Simulation summary

With ωB97X-D3(BJ), we obtain for gaseous W(CO)5⁺ (doublet, cation of: pentacarbonyltungsten) a shortest W–C bond length (central atom to ligand) of 2.006 Å, a longest centre–ligand distance r_max(W–C) of 2.108 Å, a smallest angle between two W–C bonds at the same W atom of 84 ° and a largest C–W–C bond angle of 179 °.

With r2SCAN-D4/SMD//B3LYP-D4, we obtain for the aqueous cleavage of the Si-O bond of Si(C2H5)(OH)2-OSiH3 (a cluster model of a low-k film or a silane's monolayer) by HF with H3O⁺ (extra explicit H2O: 3, etchant: 1 mol/L, preassociated, mechanism: associative) (remark: this method missed its lab check; the change with temperature is unreliable) a log10 of the Eyring rate constant per bond (s⁻¹) at 80 °C and 1 M preassociated etchant of 2.3.

Calculations on Mg and Ti co-doped wurtzite GaN (8.33% and 8.33% of cation sites, respectively) ((0001) film, 0% biaxial strain, one Ga₄₀Mg₄Ti₄N₄₈ SQS) with DFT (LDA) (remark: the same calculation in HSE06 missed its lab check) yield a computed band gap (counting any defect levels) of 1.76 eV.

Calculations on the reaction HCl(g) → Cl(surface) + 1/2 H2(g) on initially clean Ni(111) after adsorption of 19.2 Cl atoms per nm² (0.62 nm^2 surface supercell) with r2SCAN+rVV10 (remark: this method missed its lab check; a lower structure may exist; a rebuilt layer, which a real surface needn't reach) yield an average reaction energy from zero to this coverage of -0.63 eV.

With r2SCAN+rVV10, we obtain for initially bare (100)-oriented MgO after a surface uptake of 2.8 × 10¹⁴ HCl/cm² (1.41 nm^2 surface supercell) (remark: a rebuilt layer, which a real surface needn't reach) a number of cleaved back bonds in the supercell of 5.

With r2SCAN+rVV10, we obtain for the reaction SiMe2(nOct)(NMe2) → SiMe2(nOct)* + NMe2* (SiMe2(nOct)(NMe2) = (dimethylamino)dimethyl(octyl)silane) on bare Mo(110) slab (simulation cell cross-section 1.54 nm²) (remark: not checked against measurements) an E(adsorbed products) − E(separated reactants), with the surface annealed of -2.70 eV.

Calculations on Ta on Mo's site beside an adatom of H in free-standing monolayer 2H-MoTe2 with rev-vdW-DF2 (remark: the same atoms are lower as another defect; not checked against measurements) yield an association energy (isolated defects minus complex) for neutral defects of 1.11 eV.

Calculations on the gas-phase dissociative ionization e⁻ + CrO2F → CrOF + O⁺ + 2 e⁻ with PBE0-D3(BJ)//ωB97X-D3(BJ) (remark: not checked against measurements; the double hybrid and the other functionals disagree) yield an Eth (thermochemical, 0 K) of 18.08 eV.

Calculations on an O atom (neighbours Ga at 1.83 Å (which has 5 O), In at 2.11 Å (6 O), In at 2.13 Å (5 O)) in a-InGaZnO₄ at a low density of 5.53 g/cm³ (quenched structure 2, no defects) with r2SCAN ΔSCF (remark: not checked against measurements; a learned potential made the glass) yield a core-electron binding energy shift ΔCEBE of O 1s from the O mean in the defect-free film of -0.50 eV.

Calculations on initially bare Si0.5Ge0.5(100), with buckled dimers (p(2×2)), after adsorbing 8.2 F per nm² (1.23 nm^2 surface supercell) with r2SCAN+rVV10 (remark: a rebuilt layer, which a real surface needn't reach; from a provisional projection; one random arrangement of the alloy) yield a mean F-Si ICOHP for added fluorine bonded to 1 Si of -8.48 eV and an average covalent bond order ICOBI between F and Si for newly added F bonded to 1 Si of 0.68.

With HISS, we obtain for Cl on O's site in amorphous In-Ga-Zn oxide (In:Ga:Zn = 3:2:1) (remark: a learned potential made the glass; not checked against measurements) a width (standard deviation) of the distribution over sites of V_O filling energies (from half a molecule of Cl₂, charge going from 0 to +1, EF = E_CBM) of 0.75 eV and a width (standard deviation) of the distribution over sites of V_O filling energies (from half a molecule of Cl₂, charge going from +2 to +1, EF = E_CBM) of 0.60 eV.

With DFT-r2SCAN, we obtain for a complex of nitrogen substituting for oxygen and fluorine substituting for oxygen in ordered Hf₀.₅Zr₀.₅O₂ in Pc (polar orthorhombic phase, Hf and Zr in alternate (001) planes, charge +2, on the O site with 2 Hf at 2.04 to 2.13 Å and 1 Zr at 2.17 Å and the O site with 2 Zr at 2.04 to 2.16 Å and 1 Hf at 2.13 Å, atom: F with 2 Hf at 2.15 to 2.23 Å, 1 Zr at 2.38 Å and 4 O at 2.51 to 2.71 Å, part of the defect) a net Bader charge on F in the ground state of -0.80 e.

With PBE0-D3(BJ), we obtain for the gas-phase reaction Te(iPr)2 → Te(iPr) + iPr a BDE at 298 K of 198.7 kJ mol⁻¹ and an entropy change of the reaction at 298 K and 1 bar of 204 J/(mol K).

Calculations on tetrakis(dimethylamido)hafnium adsorbed on a full inhibitor layer of hexafluoroacetylacetone (enol) (bound by Hhfac + OH* → C5HO2F6* + H2O; 2.5 per nm²) on non-crystalline HfO₂ with 6.7 surface OH groups per square nanometer (supercell area 1.19 nm², p_gas = 10 Pa) with transition-state theory on rev-vdW-DF2//r2SCAN+rVV10 (remark: not checked against measurements; one patch of a glass that a learned potential made; with estimated vibrations) yield a log10 of the equilibrium fractional coverage by the intact molecule at 250 °C, ignoring reactions of -10.8.

With r2SCAN + Boltzmann transport with a constant mean free path, we obtain for the silver oxide AgO in P4₂/mmc (r2SCAN-relaxed structure) (remark: not checked against measurements) a Δρ⊥/ρ0 (orbital, averaged over three axes, Bλ = 100 T·nm) of 0.73 %, a Δρ⊥/ρ0 (orbital, averaged over three axes, Bλ = 1000 T·nm) of 24 %, an ordinary (orbital) longitudinal magnetoresistance averaged over three axes at a field–mean-free-path product of 100 T nm of 0.25 % and an ordinary (orbital) longitudinal magnetoresistance averaged over three axes at a field–mean-free-path product of 1000 T nm of 8.0 %.

With rev-vdW-DF2, we obtain for substitutional Ni at the Si site 2.1 Å below the Sc-terminated ScSi(010) surface (axes c < a < b) (remark: this method missed its lab check on pure metals; reference state: run without spin, though it may be magnetic) an energy change on moving the impurity to this site from an equivalent site 5.4 Å below the surface of -0.24 eV.

Calculations on an isolated neutral K–Ba atom pair (head-on approach along the lowest potential curve found, at the stated c.m. energy) with scalar-relativistic Hartree-Fock (remark: not checked against measurements) yield a minimum interatomic separation R_min in a collision at 1 eV of 3.156 Å, a minimum interatomic separation R_min in a collision at 3 eV of 2.533 Å, a minimum interatomic separation R_min in a collision at 10 eV of 2.015 Å, a minimum interatomic separation R_min in a collision at 30 eV of 1.602 Å, a minimum interatomic separation R_min in a collision at 100 eV of 1.201 Å and a minimum interatomic separation R_min in a collision at 300 eV of 0.888 Å.

With PBEsol ΔSCF on r2SCAN+rVV10 geometries, we obtain for an O atom (in CHO2; bonded to C, and to Zn of the surface) of reacted HCOOH (split into CHO2 (on Zn) and H (on O)) on fluorinated wurtzite ZnO(10-10), with 11.9 F per nm² (coverage = 0.75/nm2) (remark: its lab check passed, but had no case like this; the surface is metastable, as it has a lower form; other products may be lower) an O 1s core-electron binding energy (CEBE) from the adsorbate-free substrate's vacuum level on a scale anchored to one measured line of 538.70 eV and an O 1s relative binding energy (substrate line set to zero) of 1.50 eV.

Calculations on gaseous AlC9H19N2 in the saturated vapor over solid Al2(C7H13N2)2(Me)4 (C7H13N2 has SMILES CC(C)[N-]C1=NCCC1) (2 formula units per primitive cell of the P21/c molecular crystal) with PBE0-D4//rev-vdW-DF2 (remark: the same calculation in rev-vdW-DF2 missed its lab check on differences between like compounds; melting and decomposition are ignored; this method overstates metal-organics' vapor pressures, on average over tenfold) yield a molar fraction at a saturation vapour pressure of 1 Torr of 0.97.

With harmonic transition-state theory on optB88-vdW//rev-vdW-DF2, we obtain for the dissociation of adsorbed AlH(CH₃)Cl into adsorbed AlH(CH₃) and Cl on the Al/Sc-terminated Al₃Sc(111) surface (remark: the same calculation in rev-vdW-DF2 missed its lab check on barriers) a log10(kf/s⁻¹) at 200 °C of 12.0, a log10(kf/s⁻¹) at 300 °C of 12.1, a log10(kf/s⁻¹) at 400 °C of 12.1, a log10 of the reverse rate constant in s⁻¹ at 300 °C, per site at unit coverages of 9.2 and a log10 of the reactive sticking coefficient at 300 °C of 0.0.

With unimolecular rate theory on CCSD(T)//PBE0-D3(BJ), we obtain for gaseous ZrBr4 (10 Pa in 100 Pa of N2) (remark: the same calculation in ωB97M-V missed its lab check on main-group rates) a common logarithm of the upper bound to the total one-step unimolecular thermal decomposition rate in s⁻¹ at 100 °C of -39.4, a common logarithm of the upper bound to the total one-step unimolecular thermal decomposition rate in s⁻¹ at 200 °C of -27.6, a common logarithm of the upper bound to the total one-step unimolecular thermal decomposition rate in s⁻¹ at 300 °C of -20.1 and a common logarithm of the upper bound to the total one-step unimolecular thermal decomposition rate in s⁻¹ at 400 °C of -15.0.

Calculations on a Zn atom (bonded to 4 O; 2.97 Å from the defect) at interstitial H (charge -1; as H on metal; nearest metals Ga at 1.6 Å, Zn at 2.1 Å, Zn at 3.0 Å, In at 3.2 Å and Zn at 3.3 Å) in amorphous oxide with a metal composition of In:Ga:Zn = 1:1:2 with LAK on r2SCAN geometries (remark: such values missed their lab check; a learned potential made the glass; usually not the lowest form at this charge; includes a lasting rearrangement of the glass) yield a ⁶⁷Zn NMR quadrupolar coupling parameter C_Q of -16.9 MHz.

With transition-state theory on optB88-vdW//r2SCAN+rVV10, we obtain for the reaction HfCl4 → HfCl3* + Cl* at a full inhibitor layer of iodoethane (bound by EtI → C2H5* + I*; 2.7 per nm²), less one molecule per cell, on bare Cu(111) (1.48 nm² cell, gas at 10 Pa) (remark: not checked against measurements; with estimated vibrations) an Arrhenius activation energy of the reaction from the adsorbed state at 250 °C of 0.30 eV, a log10 of the first-order rate constant for reaction of the adsorbed species, in s⁻¹, at 250 °C of 10.2, a common logarithm of the rate coefficient for the reverse process (per second) at 250 °C of 11.8 and a log10(r_fwd / s⁻¹) per site at 250 °C, reverse reaction neglected of 4.1.

With DFT-r2SCAN, we obtain for interstitial nitrogen in m-ZrO₂ (q = +3) (remark: such values missed their lab check) a defect-induced change in the 1s binding energy of one oxygen atom 2.9 Å from the center of the defect (initial-state model, relative to the perfect crystal) of 0.49 eV, an initial-state O 1s BE shift vs. pristine bulk (one atom at 3.1 Å from the defect center, lower-valued of 2 distinct environments there) of 0.60 eV, an initial-state ΔEB(O 1s) w.r.t. perfect crystal (one atom at r = 3.1 Å from defect center, higher-valued of 2 site types at this r) of 0.86 eV, a defect-induced change in the 1s binding energy of one oxygen atom 3.2 Å from the center of the defect (initial-state model, relative to the perfect crystal) of 0.71 eV, a defect-induced change in the 1s binding energy of one oxygen atom 3.3 Å from the center of the defect (initial-state model, relative to the perfect crystal) of 0.85 eV and a defect-induced change in the 1s binding energy of one oxygen atom 4.2 Å from the center of the defect (initial-state model, relative to the perfect crystal) of 0.87 eV.